hybrid DFT (HSE06) run on La₄PdAg₃ (space group Pmm2), neutral antisite Ag on the La sublattice (Ag_La) (next to 3 Ag and 4 Pd), 32-atom supercell, referenced to the pure elements (remark: doubtful: it includes the strain energy of another functional's geometry) finished: defect formation energy = 1.01 eV
DFT (r2SCAN) run on AuCu₂GaTe₄ (space group Amm2) finished: volume = 27.3 Å³ per atom
hybrid DFT (HSE06) run on Hf₅Co₄Pd (space group P4/mmm) finished: net moment = 0.38 μB per atom
optB88-vdW run on TiNb3CN3 (space group R3m), (11-20) surface, 7.7 Å film (remark: doubtful: it includes the strain energy of another functional's geometry) finished: surface energy = 2.75 J/m²
hybrid DFT (HSE06) run on wurtzite GaAs (space group P63mc) finished: theoretical widest gap near the Fermi level = 1.365 eV, theoretical gap between filled and empty levels = 1.365 eV [expt.: GaAs (phase not stated): band gap 1.42 eV (approximate, undoped)]
rVV10 run on Pd₂Te₂SeS (space group P3m1), 2D slab, 1 layer thick finished: cleavage energy = 0.96 J/m²
DFT (r2SCAN) run on CaNiSi3 (space group I4mm) finished: theoretical band gap = 0.00 eV
MS1 run on dinickel boride(001) surface (space group Pnma), 9.3 Å thick finished: work function = 4.78 eV
DFT (r2SCAN) run on Sc2Zr3TiNb2C8 (space group C2/m) finished: energy of formation = -0.88 eV per atom
HISS run on Hf₂TiSe₄Te₂ (space group C2/m), 2D slab, thickness of 2 layers (remark: doubtful) finished: theoretical smallest direct gap = 0.311 eV
DFT-PBEsol run on W2C, (11-20) film, about 10 Å thick, with Mo for the outermost W finished: work function = 3.58 eV
DFT-PBEsol run on Sn₃Ge₅Se₃Te₅ (space group Pm), neutral interstitial Sn (Snᵢ), supercell of 32 atoms finished: theoretical gap between filled and empty levels = 0.000 eV